First-principles data

Task: estimate the optB88-vdW//rev-vdW-DF2 result for the reaction Rh(acac)(CO)2* → Rh(CO)2* + acac* on Rh(111) precovered with 10.2 Si per nm² (1.57 nm² cell, acac: acetylacetonate) (remark: the same calculation in rev-vdW-DF2 missed its lab check on clean surfaces' barriers; it binds differently on the clean surface).
Answer: ΔΔE_TS (covered − clean, each vs. gas phase) -0.50 eV

Task: estimate the r²SCAN+rVV10//rev-vdW-DF2 result for SiH4* → SiH3* + H* on Mo(110) already carrying 6.2 × 10¹⁴ Br adatoms/cm² (1.12 nm² surface supercell) (remark: the same calculation in rev-vdW-DF2 missed its lab check on clean surfaces' barriers; the clean surface's value is doubtful).
Answer: ΔΔE_TS (covered − clean, each vs. gas phase) 1.33 eV